At the PBE+D3(BJ) level, Al substituting for Pt (next to 6 Se) in PtSSe in P3m1 (1 in 8) shows a substitution energy of -0.9 eV. At the PET-OMat-S (machine-learned potential) level, silicon at the tin position (Si_Sn) in tetragonal silver lead tin selenide Ag2PbSnSe4 in I-4 (1-in-4 replacement) shows a substitution energy of -0.1 eV. According to DFT-PBEsol, Zr substituting for Ti in HfTiCO in R3m (1 in 7) has a substitution energy of 0.0 eV. At the DFT (r2SCAN) level, cadmium at the indium position (Cd_In) (site 3 of 4) in monoclinic indium gallium antimonide In4GaSb5 in Cm (1-in-12 replacement) (remark: doubtful: it includes the strain energy of another functional's geometry) shows a substitution energy of 0.7 eV. At the DFT-PBEsol level, In substituting for Ti in tetragonal PbTiO3 in P4mm (1 in 6) shows a substitution energy of 6.3 eV. According to PBE+D3(BJ), chlorine at the selenium position (Cl_Se) (site 4 of 4) in monoclinic Hf2ZrS2Se4 in Cm (1-in-12 replacement) has a substitution energy of -0.7 eV. At the DFT-PBE level, boron at the nitrogen position (B_N) in hexagonal tungsten aluminum nitride W2AlN in P63/mmc (1-in-8 replacement) shows a substitution energy of 0.0 eV. At the PBE+D3(BJ) level, sulfur at the nitrogen position (S_N) (site 6 of 8) in monoclinic SiGe5N8 in Cc (1-in-16 replacement) (remark: doubtful: it includes the strain energy of another functional's geometry) shows a substitution energy of 2.2 eV. At the DFT (r2SCAN) level, lithium at the sodium position (Li_Na) in monoclinic sodium cuprate(III) (NaCuO2) in C2/m (1-in-12 replacement) shows a substitution energy of -0.2 eV. According to AM05, ruthenium at the cobalt position (Ru_Co) in tetragonal cobalt nickel silicide CoNiSi4 in P4/mmm (1-in-4 replacement) (remark: doubtful: it includes the strain energy of another functional's geometry) has a substitution energy of 1.0 eV. According to rev-vdW-DF2, chlorine at the tellurium position (Cl_Te) (site 1 of 2) in trigonal W2SSeTe2 in P3m1 (1-in-8 replacement) has a substitution energy of 0.0 eV. According to SevenNet-l3i5+D3(BJ) (machine-learned potential), germanium at the gallium position (Ge_Ga) in hexagonal indium gallium selenide InGaSe2 in P63mc ((0001)-oriented, in-plane biaxial strain of -1.5%, 1 of 8 sites doped) has a substitution energy of 0.7 eV. At the SevenNet-l3i5 (machine-learned potential) level, aluminum at the zinc position (Al_Zn) in orthorhombic magnesium zinc oxide MgZnO2 in I212121 ((100)-oriented, in-plane biaxial strain of -1%, 1 of 8 sites doped) shows a substitution energy of -2.9 eV. At the DFT-PBE level, Rb replacing K in cubic potassium hexachlorotungstate(IV) in Fm-3m (1 in every 8 substituted) shows a substitution energy of -0.1 eV. At the MACE-MPA-0+D3(BJ) (machine-learned potential) level, Pb substituting for Li in LiGaS2 in R3m (1 in 7) shows a substitution energy of 2.4 eV. At the rSCAN level, Se substituting for S (next to 2 Cd, 1 Co and 1 Sb) in CoCdSb2S2 in Pm (1 in 8) (remark: doubtful: it includes the strain energy of another functional's geometry) shows a substitution energy of 0.2 eV. At the DFT (r2SCAN) level, scandium at the titanium position (Sc_Ti) (site 1 of 2) in monoclinic hafnium tungsten titanium oxide HfWTi2O8 in Pm (1-in-8 replacement) (remark: doubtful: it includes the strain energy of another functional's geometry) shows a substitution energy of -1.5 eV. At the DFT-PBEsol level, zinc at the indium position (Zn_In) (site 1 of 2) in trigonal scandium indium aluminum nitride ScIn2Al3N6 in P3m1 (1-in-6 replacement) shows a substitution energy of 0.7 eV. According to WC, niobium at the silicon position (Nb_Si) in monoclinic CaSnSiO5 in C2/c (1-in-4 replacement) (remark: doubtful: it includes the strain energy of another functional's geometry) has a substitution energy of 1.8 eV. At the PET-OMAD-S (machine-learned potential) level, Ti substituting for Sc in InScN2 in P4/mmm (1 in 8) shows a substitution energy of 0.8 eV. At the DFT (r2SCAN) level, Sr substituting for La (8-fold site) in La5Pb3 in P63/mcm (1 in 20) shows a substitution energy of 0.1 eV. At the r2SCAN+rVV10 level, bismuth at the zirconium position (Bi_Zr) in trigonal hafnium zirconium tin sulfide HfZrSnS6 in P3m1 (1-in-4 replacement) (remark: doubtful: it includes the strain energy of another functional's geometry) shows a substitution energy of 5.6 eV. According to DFT-PBE, P substituting for N in HfMoCN in P3m1 (1 in 9) has a substitution energy of 2.0 eV. According to DFT (r2SCAN), phosphorus at the carbon position (P_C) (site 1 of 5) in 15R-carborundum in R3m (1-in-20 replacement) (remark: doubtful: it includes the strain energy of another functional's geometry) has a substitution energy of 3.0 eV.